When FeNi4Cd3 (P4/mmm) is calculated with MACE-MPA-0 (machine-learned potential) (remark: without LO-TO splitting), the top optical phonon is 210 cm⁻¹. When orthorhombic LaGd5IrSe2 (Amm2) is calculated with MACE-MPA-0 (machine-learned potential) (remark: without LO-TO splitting), the top optical phonon is 139 cm⁻¹. We ran rVV10 on triclinic C4I4S3 (P-1) (remark: without LO-TO splitting) and found that its top optical phonon is 1346 cm⁻¹. We ran DFT (PBEsol) on tetragonal Ag12Bi3Sn (P4/mmm) (remark: without LO-TO splitting) and found that its top optical phonon is 144 cm⁻¹. When orthorhombic PtAgCuAl (Pmmm) is calculated with PET-OMat-S (machine-learned potential) (remark: without LO-TO splitting), the top optical phonon is 237 cm⁻¹. We ran MACE-MPA-0 (machine-learned potential) on cubic Au3PO4 (P-43m) (remark: without LO-TO splitting) and found that its top optical phonon is 844 cm⁻¹. We ran DFT (PBEsol) on cubic MgMn3Te4 (P-43m) (remark: not the ground state; without LO-TO splitting) and found that its top optical phonon is 241 cm⁻¹. When monoclinic Sr2GeF8 (C2/m) is calculated with PET-MAD-S 1.6 (machine-learned potential) (remark: without LO-TO splitting), the top optical phonon is 668 cm⁻¹. When orthorhombic Zr2Ru3IrSi2Ge (Amm2) is calculated with PET-OMat-S (machine-learned potential) (remark: without LO-TO splitting), the top optical phonon is 398 cm⁻¹. When cubic CuRuFeAl (F-43m) is calculated with DFT (PBEsol) (remark: without LO-TO splitting), the top optical phonon is 336 cm⁻¹. When monoclinic MnFe4 (C2/m) is calculated with MEAM (force field) (remark: without LO-TO splitting), the top optical phonon is 271 cm⁻¹. When tetragonal K3O4F (I4/mmm) is calculated with SevenNet-0 (machine-learned potential) (remark: without LO-TO splitting), the top optical phonon is 1199 cm⁻¹.